Simulation summary

## substitutional Sn on the In site near the amorphous Al2O3/bixbyite In2O3(001) interface, 6.6 Å into the bixbyite In2O3 from interface 1
HISS results
remark: one site in one model; shallow levels aren't counted
q (stable for all E_F in the bixbyite In2O3 gap): 1 e